DFT results

pristine Co(0001), MoO2Cl2 adsorbed on a full inhibitor layer of trimethoxy(propyl)silane (bound by Si(nPr)(OMe)3 → SiC6H15O3* + ½ H2; 1.4 per nm²), less one molecule per cell,, 1.47 nm² of surface per supercell
functional: optB88-vdW//r²SCAN+rVV10
remark: not checked against measurements
molecular adsorption energy (negative if bound): -2.40 eV

model ruthenium native oxide, disordered RuO2 on Ru(0001), OH density 3.8 per nm², reaction C6H6N* + H2 → aniline + H* at a full inhibitor layer of aniline (bound by aniline + OH* → C6H6N* + H2O; 3.8 per nm²), 1.57 nm² supercell, gas pressure 10 Pa
functional: transition-state theory on optB88-vdW//r²SCAN+rVV10
remark: r2SCAN+rVV10 missed its lab check on layers' densities and losses; its electronic state is in doubt; one patch of a glass that a learned potential made
Arrhenius activation energy of the reaction from the adsorbed state (250 °C): 0.59 eV
log10 of the rate constant of the reaction from the adsorbed state in s⁻¹ (250 °C): 4.8
log10 of the reverse rate constant in s⁻¹ (250 °C): -1.2
Arrhenius activation energy of desorption of the gaseous product (250 °C): 1.90 eV
log10 of the rate constant of desorption of the gaseous product in s⁻¹ (250 °C): -0.1
log10 of the reaction probability per collision (250 °C): -8.7

bare TiSi2(001) in the C54 phase, reaction MoCl5 → MoCl4* + Cl* at a full inhibitor layer of ethanol (bound by EtOH → C2H5O* + H*; 5.1 per nm²), 1.57 nm² of surface per supercell
functional: r²SCAN+rVV10
remark: the inhibitors move aside, over an unknown barrier; the slab has a lower form
reacting Mo-Cl distance at the transition state: 2.96 Å
reacting Mo-Si distance at the transition state: 2.65 Å
reacting Cl-Ti distance at the transition state: 2.36 Å

pristine TiN(100), reaction [C8H18O3P]* + Ru(tmm)(CO)3 → [C8H18O3P]Ru(tmm)(CO)2* + CO (Ru(tmm)(CO)3 = tricarbonyl(trimethylenemethane)ruthenium) at a full inhibitor layer of octylphosphonic acid (bound by OctPO3H2 → PC8H18O3* + ½ H2; 5.0 per nm²), less one molecule per cell,, 1.78 nm² supercell, gas pressure 10 Pa
functional: transition-state theory on r²SCAN+rVV10
remark: not checked against measurements; from a constrained structure, not a true saddle; its electronic state is in doubt; the final products' energy is unknown; with estimated vibrations
log10 of the net rate per site in s⁻¹, ignoring competing reactions (150 °C): -41.8
log10 of the net rate per site in s⁻¹, ignoring competing reactions (250 °C): -34.3
log10 of the net rate per site in s⁻¹, ignoring competing reactions (350 °C): -29.2

bare Cu(111), reaction C12H28NSi* + H2O → SiMe2(nOct)(NMe2) + OH* at a full inhibitor layer of (dimethylamino)dimethyl(octyl)silane (bound by SiMe2(nOct)(NMe2) → SiC12H28N* + ½ H2; 1.3 per nm²), 1.48 nm² cell
functional: r²SCAN+rVV10
remark: crowded by its periodic images
Bader charge of the reacting C atom at the transition state: -1.17 e
Bader charge of the reacting N atom at the transition state: -1.42 e
Bader charge of the reacting O atom at the transition state: -1.17 e
Bader charge of the reacting H atom at the transition state: 0.46 e

Cu2O(100) with 5.6 bridging OH/nm² (model of native copper oxide), reaction O-[C6H11]* + HfCl4 → O-HfCl3* + [C6H11]Cl at a full inhibitor layer of 3-hexyne (bound by hexyne + H* → C6H11*; 2.8 per nm²), 1.43 nm² of surface per supercell
functional: optB88-vdW//r²SCAN+rVV10
remark: not checked against measurements; a higher saddle may lie on the way; an unconfirmed saddle
transition-state energy (relative to the separated reactants): 1.98 eV
activation barrier (from the adsorbed state): 3.04 eV

a-MoO3 with 4.1 OH/nm² (Mo native oxide model), reaction O-H* + Ru(tmm)(CO)3 → O-Ru(CO)3(tmm·H)* (Ru(tmm)(CO)3 = tricarbonyl(trimethylenemethane)ruthenium) at a full inhibitor layer of aniline (bound by aniline + OH* → C6H6N* + H2O; 2.7 per nm²), 1.46 nm² of surface per supercell
functional: HSE06-D3(BJ)//r²SCAN+rVV10
remark: not checked against measurements; a structure isn't fully relaxed; a surface atom is drawn up, over an unknown barrier; one patch of a glass that a learned potential made
reaction energy (from the separated reactants to the adsorbed products): 0.10 eV

pristine W(110), reaction W(CO)6 → W(CO)5* + CO* at a full inhibitor layer of butanethiol (bound by BuSH → C4H9S* + ½ H2; 6.1 per nm²), less one molecule per cell,, 1.48 nm² of surface per supercell
functional: optB88-vdW//r²SCAN+rVV10
remark: not checked against measurements; a structure isn't fully relaxed; the reference layer relaxed to a lower form; the top may be a constrained point on the way into the layer; the true top may be higher
transition-state energy (relative to the separated reactants): 2.19 eV
shift of the transition-state energy by the inhibitor (inhibited less uninhibited surface, each at its best site): 6.43 eV